Calculated properties

Calculations on the (11-20) face of cadmium metastannate (CdSnO3) in R3c (thickness t = 5.5 Å) with DFT (PBEsol) yield an ionisation energy of 6.39 eV.

Calculations on a hafnium dopant on a zirconium site (Hf_{Zr}) in a sheet of ZrTiS4 (site fraction 1/6) with DFT (PBEsol) yield an ionisation energy of 6.00 eV.

With hybrid DFT (HSE06), we obtain for Na2AuCoO4 (010) in Amm2 (thickness t = 7.2 Å) (remark: not the ground state) an ionisation energy of 5.69 eV.

With DFT (PBEsol), we obtain for Zn3Se2Te (10-10) in P6_3mc (thickness t = 3.5 Å) an ionisation energy of 5.33 eV.

With DFT (LDA), we obtain for corundum-type indium oxide (11-20) (thickness t = 11.0 Å) an ionisation energy of 6.92 eV. In experiments on In2O3 (Ia-3), the ionisation energy is 8.15 eV.

With hybrid DFT (HSE06), we obtain for the (010) face of magnesium orthogermanate (Mg2GeO4) in Pbam (thickness t = 13.5 Å) an ionisation energy of 7.55 eV.

Calculations on RbLiRuF6 (11-20) in P312 (thickness t = 7.9 Å) with HSEsol yield an ionisation energy of 7.25 eV.

Calculations on the (100) surface of KNaGdTaO5 in P4/nmm (5.6 Å film) with DFT (PBEsol) yield an ionisation energy of 4.80 eV.

Calculations on Cs2SiH6 (110) in Fm-3m (thickness t = 5.9 Å) with HISS+SOC yield an ionisation energy of 5.17 eV.

With DFT (PBEsol), we obtain for the (100) surface of Ca2CdAsSb in Cmc21 (6.6 Å film) an ionisation energy of 4.10 eV.

With DFT (PBEsol), we obtain for a 2D form of BiSb2GaSe6 an ionisation energy of 5.31 eV.

With HSE12, we obtain for a 2D form of Hf2ZrSnS8 in C2/m (2-layer stack) an ionisation energy of 7.41 eV.

With DFT (PBEsol), we obtain for the (10-10) surface of SrNiO3 in P63mc (4.6 Å film) an ionisation energy of 3.84 eV.

With rev-vdW-DF2, we obtain for a 2D form of monoclinic gallium telluride (number of layers: 1) an ionisation energy of 5.18 eV. In experiments on GaTe (C2/m), the ionisation energy is 4.95 eV.

Calculations on a 2D form of ZrSn2S4Se2 in C2/m (number of layers: 1) with HISS yield an ionisation energy of 7.17 eV.

With r2SCAN+D3(BJ), we obtain for a sheet of Sn2TeS6 in P-31m (2 layers) an ionisation energy of 6.21 eV.

With DFT (PBEsol), we obtain for Hg2Zn3Se2Te3 (11-20) in R3m (thickness t = 6.5 Å) an ionisation energy of 5.27 eV.

With HSE03, we obtain for MgRuO4 (001) in P2/c (thickness t = 5.0 Å) an ionisation energy of 6.72 eV.

With hybrid DFT (HSE06), we obtain for MgAg2GeSe4 (100) in I-4 (thickness t = 8.9 Å) an ionisation energy of 6.41 eV.

With HISS, we obtain for RhNbO4 (010) in P2/c (thickness t = 17.1 Å) an ionisation energy of 8.48 eV.

Calculations on BaLaNO (100) in Pca2_1 (thickness t = 11.1 Å) with HISS yield an ionisation energy of 2.61 eV.

Calculations on Zr2Se (11-20) in P6_3/mmc (thickness t = 3.5 Å) with hybrid DFT (HSE06) yield an ionisation energy of 4.35 eV.

With DFT (LDA), we obtain for the (100) surface of Cs2CuBrCl6 in I4/mmm (3.7 Å film) an ionisation energy of 6.12 eV.

Calculations on scheelite scandium vanadate (101) (thickness t = 8.8 Å) with HISS yield an ionisation energy of 8.11 eV.

Calculations on NaInSi2O6 (001) in C2/c (thickness t = 10.3 Å) with DFT (r2SCAN) yield an ionisation energy of 6.00 eV.

With DFT (PBEsol), we obtain for the (100) surface of Pb2OF2 in P42/nmc (8.2 Å film) an ionisation energy of 6.38 eV.

Calculations on the (11-20) surface of Ga3AlAs3Sb in R3m (10.2 Å film) with hybrid DFT (HSE06) yield an ionisation energy of 5.23 eV.

Calculations on FrScSe2 (11-20) in P6_3/mmc (thickness t = 8.0 Å) with DFT (PBEsol) yield an ionisation energy of 4.12 eV.

With DFT (LDA), we obtain for AgGaOS (001) in P2_1/c (thickness t = 5.8 Å) an ionisation energy of 6.26 eV.

Calculations on a film, in (010) orientation, of sodium gallate (NaGaO2) (roughly 7 angstroms thick) with hybrid DFT (HSE06) yield an ionisation energy of 6.90 eV.

With DFT (PBEsol), we obtain for the (0001) face of tin (Sn) in P6_3/mmc (3.8 Å slab, dangling bonds saturated with H) an ionisation energy of 4.91 eV.

With hybrid DFT (HSE06), we obtain for the (010) face of strontium zirconate (SrZrO3) in C2/c (thickness t = 10.0 Å) an ionisation energy of 5.47 eV.